| Formula | Symmetry | Theory | Result |
|---|---|---|---|
| La6SbP2S3 | C2/m | r2SCAN+rVV10 | partial DOS of La 5d states at EF per eV and La atom 0.54; partial DOS of La 4f states at EF per eV and La atom 0.095; partial DOS of Sb 5s states at EF per eV and Sb atom 0.001; partial DOS of Sb 5p states at EF per eV and Sb atom 0.11; partial DOS of P 3p states at EF per eV and P atom 0.061; partial DOS of S 3p states at EF per eV and S atom 0.051 |
| YPdGe2 | Immm | DFT (r2SCAN) | partial DOS of Y 4d states at EF per eV and Y atom 0.48; partial DOS of Pd 4d states at EF per eV and Pd atom 0.19; partial DOS of Ge 4s states at EF per eV and Ge atom 0.040; partial DOS of Ge 4p states at EF per eV and Ge atom 0.25 |